{"compound": "first saddle point along the Si–Ge bond-breaking path for Si(GeH₃)(OH)₂-GeH₃ (SiGe cluster model) + H2O in the aqueous phase", "system": "4 further explicit waters, in pure water, associative path; at this point: Si-O forms", "method": "ωB97M-V/SMD//B3LYP-D4", "Si-Ge Wiberg bond order (bond to the leaving group)": 0.84, "intrinsic atomic orbital (IAO) charge on the Si center [e]": 1.19, "leaving-germanium IAO charge [e]": 0.06, "Wiberg index of the developing Si···O bond": 0.20}
{"compound": "α-cristobalite SiO2(101) with 4.9 single silanols per nm²", "system": "reaction O-H* + BH3 → O-BH2* + H2 (first ligand exchange), 1.63 nm² cell", "method": "RPBE//r2SCAN+rVV10", "remark": "r2SCAN+rVV10 missed its lab check on barriers", "E(TS) − E(adsorbed reactants) [eV]": 0.99, "ΔETS (vs. separated reactants) [eV]": 0.49, "Ea,rev (from adsorbed products) [eV]": 1.57}
{"compound": "dissociation of adsorbed CH₂N to adsorbed CH₂ and N on Sc/Si-terminated ScSi(010) (unit cell with c < a < b)", "method": "rev-vdW-DF2", "remark": "this method missed its lab check", "Ea from the adsorbed reactant [eV]": 1.14}
{"compound": "gas-phase dissociative electron attachment e⁻ + Hf(NHMe)(NMe2)3 → Hf(NMe2)3 + NHMe⁻", "method": "ωB97M-V//ωB97X-D3(BJ)", "remark": "not checked against measurements", "thermodynamic threshold (T = 0 K) [eV]": 3.97}
{"compound": "bare Al(111)", "system": "ordered monolayer of the thiol C12H10S (R-SH → RS* + ½ H2, R = biphenyl-4-yl), 3.63 molecules per nm², 1 per cell", "method": "rev-vdW-DF2", "remark": "not checked against measurements", "φ (uncoated substrate) [eV]": 4.25}
{"compound": "amorphous Ga-Zn oxide (Ga:Zn = 1:1)", "system": "Ga atom (bonded to 4 O; 3.52 Å from the defect) at interstitial H (charge -1; as H on metal; nearest metals Zn at 1.6 Å, Zn at 1.7 Å, Ga at 2.8 Å, Ga at 3.3 Å and Zn at 3.4 Å)", "method": "HSE06 on r2SCAN geometries", "remark": "such values missed their lab check; a learned potential made the glass; usually not the lowest form at this charge; includes a lasting rearrangement of the glass", "nuclear quadrupole coupling constant C_Q of ⁷¹Ga [MHz]": 20.1}
{"compound": "bare Ta(110)", "system": "surface Ta atom (bonded to 10 Ta, and to 3 C of the adsorbate; 0.2 Å above the adsorbate-free surface's top heavy atom) beside the adsorbed product of the step RuCp2 → Ru(C5H5)* + C5H5*, coverage 0.81 per nm²", "method": "PBEsol ΔSCF on r2SCAN+rVV10 geometries", "remark": "its lab check passed, but had no case like this; the product may have lower forms", "Ta 4f7/2 core-level binding energy relative to EF (calibrated against one experimental peak) [eV]": 22.02, "ΔEB(Ta 4f7/2) relative to the substrate line [eV]": 0.45}
{"compound": "Mo3Si", "space_group": "Pm-3n", "system": "free-standing 0.18 nm thick (100) film, 1 atomic layer, both faces Mo/Si-terminated, 300 K, current along the less conductive in-plane <100> axis", "method": "r2SCAN", "remark": "not checked against measurements; partly reconstructed from the ideal cut; magnetic here, unlike the bulk, perhaps spuriously; functionals differ widely on its moments; gapped, so only thermal carriers conduct and the value is very unsure", "ballistic conductance per unit width G/W [G₀/nm]": 0.0323, "conductance per unit cross-section in the ballistic limit [×10¹⁵ S/m²]": 0.0136, "ballistic G/A as a fraction of the bulk value": 0.0165, "conductivity relative to bulk at the same constant relaxation time": 0.0045, "ballistic conductance fraction max(G↑, G↓)/(G↑ + G↓) [%]": 52}